| compound | space group | method | elongation of the equilibrium morphology | flatness of the crystal's equilibrium form | proportion of the equilibrium particle surface occupied by the dominant facet type [%] | weighted surface energy of the Wulff shape [J/m^2] | formation energy at a particle size of 5 nm [eV per atom] | Wulff shape sphericity Ψ |
|---|---|---|---|---|---|---|---|---|
| Sc₃GeN | P4/mbm, no. 127 | r2SCAN | 1.03 | 1 | 30 | 1.37 | -1.118 | 0.94 |